Simulation summary

orthorhombic B4Ta3W3 in Amm2, orthorhombic / r²SCAN / unscreened free-carrier plasma energy ħω_p 4.58 eV / lowest of the three principal unscreened plasma energies 4.14 eV / total solar absorptance of an opaque surface 42 % / VLT (10 nm film) 21 % / spectral width of the hyperbolic regime 0.00 eV / average interband contribution to Im(ε) in the 800–2500 nm range 40
BaNiAs2 in Cmcm / r²SCAN / As 4p electron count per atom (filled states) 4.0 / arsenic 4p band centre (filled states only, Fermi level at zero) -3.09 eV